{"formula": "(2×1) Si(100) with H on every dimer atom, one each, after 6.8 nm⁻² of the H is displaced by Br", "case": "removal of one surface atom as SiBr2(g), cell area 1.18 nm²", "xc": "HSE06//r2SCAN+rVV10", "remark": "not checked against measurements; an upper bound", "removal energy (at the easiest site found, with any ligands taken from the surface) [eV]": 5.05}